First-principles data

Crystal; Case; Theory; Remark; Stable charge with the Fermi level at the VBM of amorphous Al2O3 [e]; Stable charge with the Fermi level at the CBM of amorphous Al2O3 [e]
O interstitial near the amorphous Al2O3/amorphous SiO2 interface; 0.5 Å from interface 2 on the a-Al2O3 side, q = +1: 1 O + 1 Si neighbours, q = -2: 1 Al + 1 Si neighbours; HISS; "one site in one model; shallow levels aren't counted; the defect moves or rebonds away from this site"; 1; -2